Simulation summary

With r²SCAN, we obtain for Co4Ge2Ni [R-3m] (ε_biax = +0.75% in the (0001) plane) (remark: doubtful) a ΔE vs. the undeformed cell of 1.686 meV atom⁻¹ and a mean biaxial stress (tension positive) of 2.838 GPa. Calculations on Ba2FeTaO6 (barium iron tantalate) [P4/mmm] (P4/mmm atomic arrangement with 67% mixed pairs) with PET-OMat-S (machine-learned potential) (remark: not the ground state) yield a polycrystalline shear modulus in the Voigt-Reuss-Hill approximation of 84.74 GPa, a Young's modulus (Voigt–Reuss–Hill average) of 212.1 GPa, a stiffness matrix element C11 of 254.1 GPa, a stiffness matrix element C12 of 59.13 GPa, a stiffness matrix element C13 of 94.36 GPa and a stiffness matrix element C33 of 284.6 GPa. Calculations on PbB2ZrO6 [R-3] with r²SCAN yield a direction-averaged hole mass mh (harmonic mean) of 2.129 m₀, a polycrystalline shear modulus in the Voigt-Reuss-Hill approximation of 47.67 GPa, a Young's modulus (Voigt–Reuss–Hill average) of 125.5 GPa, a stiffness matrix element C11 of 252.0 GPa and a stiffness matrix element C12 of 89.77 GPa. With LDA, we obtain for FeIrNbNi [Pmmm] (120° spin-spiral state) a net magnetic moment μ of 0.00 Bohr magnetons per atom. With LDA, we obtain for Zr4Ir7Ge6 [Im-3m] a near-Fermi-level density of states (DOS, window half-width ≈ 0.4 eV) of 0.311 states/eV per atom. Calculations on Hf2O8TiV [C222] with MACE-MPA-0 (machine-learned potential) (remark: without LO-TO splitting) yield a top zone-centre optical mode of 778 cm⁻¹. With rev-vdW-DF2, we obtain for ordered InTe0.5Se0.5 [P-6m2] a volume of 33.1 Å³/atom. Calculations on ordered HfTaS0.5Se3.5 [P3m1] with r2SCAN+D3(BJ) yield a cell parameter a of 3.604 Å, a unit-cell edge length c of 24.70 Å, a density of 7.792 g/cm^3 and a mean nearest-neighbour distance of 2.606 Å. Calculations on HfZr2CrC4 [P-1] (C2/m order) with PBEsol yield a near-Fermi-level density of states (DOS, window half-width ≈ 0.4 eV) of 0.382 states/eV per atom, a spin polarisation near the Fermi level of 42.94 % and a highest spin magnetic moment among all atomic sites of 1.477 μB. Calculations on AgSe [I4/m] (+1.2% axial strain in the [001] direction) with LDA yield a near-Fermi-level density of states (DOS, window half-width ≈ 0.2 eV) of 0.348 states/eV per atom. With r²SCAN, we obtain for Cs2Te3 [Cmc21] a cell parameter a of 8.710 Å, a b of 12.34 Å, a unit-cell edge length c of 8.753 Å, a density of 4.577 g/cm^3, a mean nearest-neighbour distance of 3.222 Å and a shortest bond length from Cs to its first coordination sphere of 3.841 Å. With OFR2, we obtain for ordered Al2BiSe0.5S0.5 [I-4m2] a calculated energy band gap of 0.00 eV.